Simulation summary

zinc-blende GaAs, (H_i–Cu_Ga) defect complex, energetically preferred configuration in each charge state by DD-r2SCAN -> (-1/0) CTL above the VBM 0.23 eV, pressure dependence of the (0/-1) level above EV, d(ET − EV)/dP -3 meV/GPa, pressure derivative of the (0/-1) level depth below the conduction-band minimum 116 meV/GPa
C on Se's site in free-standing monolayer 1T-HfSe2 by r2SCAN+rVV10+SOC (remark: depends on the cell's size; one charge is never the lowest in HSE06 (negative U); such values missed their lab check) -> (-1/0) CTL above the VBM 0.18 eV, (-1/0) CTL below the CBM 0.60 eV, ε(0/-1) vs. vacuum -5.53 eV
ferroelectric LiTaO3 in R3c, H on O's site by r2SCAN with HSE06 band edges + a polaron self-interaction correction (remark: the host's gap is unsure; this method missed its lab check) -> (0/+1) CTL above the VBM 4.74 eV, (0/+1) CTL below the CBM 0.70 eV
CO substituting for S in freestanding monolayer 2H-MoS2 by rev-vdW-DF2 (remark: such values missed their lab check) -> (0/+1) CTL above the VBM -0.15 eV, (0/+1) CTL below the CBM 1.87 eV, ε(+1/0) vs. vacuum -6.31 eV, (-1/0) CTL above the VBM 1.10 eV, (-1/0) CTL below the CBM 0.63 eV, ε(0/-1) vs. vacuum -5.06 eV
wurtzite GaN in P63mc, interstitial Ir, net spin 1 μB at charge +2 and 0 μB at charge +1 by DD-r2SCAN (remark: one charge is never the lowest (negative U)) -> (+1/+2) CTL above the VBM 1.18 eV, (+1/+2) CTL below the CBM 2.51 eV
monoclinic HfO2 in P2_1/c, Ta_i defect by r2SCAN with HSE06 band edges (remark: a lower state may be missing; spin-orbit coupling matters here, and is left out; less sure for a partly filled d or f shell; an unsure finite-size correction; the host's gap may be too narrow) -> (+4/+5) CTL above the VBM 2.16 eV, (+4/+5) CTL below the CBM 3.52 eV, (+3/+4) CTL above the VBM 2.98 eV, (+3/+4) CTL below the CBM 2.71 eV, (+2/+3) CTL above the VBM 3.25 eV, (+2/+3) CTL below the CBM 2.44 eV
beta-Si3N4, Rh_Si defect, overall spin moment 1 μB when the defect charge is -4, 0 μB when it is -5 by DD-r2SCAN (remark: an unsure charge correction) -> (-5/-4) CTL above the VBM 6.28 eV, (-5/-4) CTL below the CBM 0.68 eV
monoclinic ZrO2 in P2_1/c, Te_O defect, O site, CN = 4 (Zr), d_avg = 2.21 Å, M = 1 μB (q = +5), 0 μB (q = +4), metastable at q = +4 by r²SCAN (remark: it has rearranged away from the named sites; one charge is never the lowest (negative U); an unsure charge correction; this method missed its lab check) -> (+4/+5) CTL above the VBM 0.69 eV, (+4/+5) CTL below the CBM 3.46 eV
Mg on Si's site in free-standing monolayer MoSi2N4 by HSE (remark: an unsure charge correction; such values missed their lab check) -> (-2/-1) CTL above the VBM 1.28 eV, (-2/-1) CTL below the CBM 1.00 eV, ε(-1/-2) vs. vacuum -4.51 eV
Mo-site Mn in free-standing 2H-MoSe2 single layer by r2SCAN+rVV10 (remark: such values missed their lab check) -> (0/+1) CTL above the VBM 0.39 eV, (0/+1) CTL below the CBM 1.18 eV, ε(+1/0) vs. vacuum -5.19 eV, (-1/0) CTL above the VBM 1.19 eV, (-1/0) CTL below the CBM 0.38 eV, ε(0/-1) vs. vacuum -4.39 eV
wurtzite ZnO, (V_Zn–V_O) defect complex, energetically preferred configuration in each charge state by HSE (remark: not checked against measurements) -> (+1/+2) CTL above the VBM 0.08 eV, pressure dependence of the (+2/+1) level above EV, d(ET − EV)/dP -28 meV/GPa, pressure derivative of the (+2/+1) level depth below the conduction-band minimum 44 meV/GPa
cubic Sc2O3, F_O defect, energetically preferred configuration in each charge state by r²SCAN (remark: not checked against measurements) -> (0/+1) CTL above the VBM 4.42 eV, pressure dependence of the (+1/0) level above EV, d(ET − EV)/dP 15 meV/GPa, pressure derivative of the (+1/0) level depth below the conduction-band minimum -7 meV/GPa
substitutional Ru–Se vacancy complex, with Ru at the W site, in freestanding monolayer 2H-WSe2 by r2SCAN+rVV10+SOC (remark: such values missed their lab check) -> (0/+1) CTL above the VBM -0.16 eV, (0/+1) CTL below the CBM 1.57 eV, ε(+1/0) vs. vacuum -5.25 eV, (-1/0) CTL above the VBM 1.28 eV, (-1/0) CTL below the CBM 0.14 eV, ε(0/-1) vs. vacuum -3.81 eV
α-Al2O3, C_O defect, energetically preferred configuration in each charge state by r²SCAN (remark: not checked against measurements) -> (-1/0) CTL above the VBM 3.01 eV, pressure dependence of the (0/-1) level above EV, d(ET − EV)/dP 9 meV/GPa, pressure derivative of the (0/-1) level depth below the conduction-band minimum 40 meV/GPa
cassiterite (SnO2), Y_Sn defect by DD-RSH-CAM (remark: a lower state may be missing; the carriers may be the host's own; a charge may not be stable; the host's gap may be too wide; this method missed its lab check) -> (0/+1) CTL above the VBM 0.77 eV, (0/+1) CTL below the CBM 3.37 eV
diamond cubic Si in Fd-3m, Ge_i defect, overall spin moment 0 μB when the defect charge is +2, 1 μB when it is +1 by DD-r2SCAN (remark: one charge is never the lowest (negative U)) -> (+1/+2) CTL above the VBM 0.75 eV, (+1/+2) CTL below the CBM 0.40 eV
Hf1 O4 Zr1 in P2_1, N_O defect, chemically ordered alloy, host site 2a with 2 Zr/1 Hf/1 O coordination, d_avg = 2.21 Å by DD-RSH-CAM (remark: a charge may not be stable; this method missed its lab check) -> (+2/+3) CTL above the VBM 2.32 eV, (+2/+3) CTL below the CBM 4.42 eV, (+1/+2) CTL above the VBM 2.48 eV, (+1/+2) CTL below the CBM 4.27 eV, (0/+1) CTL above the VBM 2.56 eV, (0/+1) CTL below the CBM 4.18 eV
N on O's site in amorphous In-Ga oxide (In:Ga = 2:1), at an O site originally bonded to Ga at 1.81 Å, In at 2.14 Å, In at 2.28 Å by r²SCAN (remark: a learned potential made the glass; not checked against measurements, and a related check on crystals missed; one site in one model) -> (-1/+1) CTL above the VBM 1.15 eV
H substituting for S in free-standing monolayer 1T-PtS2 by r2SCAN+rVV10+SOC (remark: its spin or shape changed in this method; such values missed their lab check) -> (-1/0) CTL above the VBM 1.51 eV, (-1/0) CTL below the CBM 0.51 eV, ε(0/-1) vs. vacuum -5.09 eV
inverse spinel Zn2SnO4 in P4_122, Al_Zn defect, at the 4a Wyckoff position with 6 O nearest neighbours, average distance 2.13 Å by DD-RSH-CAM + a hydrogenic model with r2SCAN's band mass (remark: the host's gap may be too wide; this method missed its lab check) -> (0/+1) CTL above the VBM 4.75 eV, (0/+1) CTL below the CBM 0.03 eV
InGaZnO4 in P2/m, Li on Zn's site, with its cations ordered, net spin 1 μB at charge 0 and 0 μB at charge -1 by DD-r2SCAN -> (-1/0) CTL above the VBM 1.29 eV, (-1/0) CTL below the CBM 2.79 eV
interstitial O in amorphous Ga2O3, at a site where it rests at charge 0 as a peroxide ion, with O bonded to Ga at 1.97 Å, Ga at 1.98 Å, and O bonded to Ga at 1.94 Å, Ga at 1.95 Å by HSE (remark: a learned potential made the glass; not checked against measurements, and a related check on crystals missed; one site in one model) -> (-2/0) CTL above the VBM 2.00 eV
w-InN, Al_i defect by HSE06 + a hydrogenic model with r2SCAN's band mass (remark: an unsure finite-size correction; a lower state may be missing; this method missed its lab check) -> (+2/+3) CTL above the VBM 0.63 eV, (+2/+3) CTL below the CBM 0.05 eV, (+1/+2) CTL above the VBM 0.66 eV, (+1/+2) CTL below the CBM 0.02 eV, (0/+1) CTL above the VBM 0.68 eV, (0/+1) CTL below the CBM 0.00 eV
Mo on Hf's site in free-standing monolayer 1T-HfS2 by r2SCAN+rVV10+SOC (remark: such values missed their lab check) -> (+1/+2) CTL above the VBM -0.35 eV, (+1/+2) CTL below the CBM 1.91 eV, ε(+2/+1) vs. vacuum -6.99 eV, (0/+1) CTL above the VBM 0.08 eV, (0/+1) CTL below the CBM 1.48 eV, ε(+1/0) vs. vacuum -6.56 eV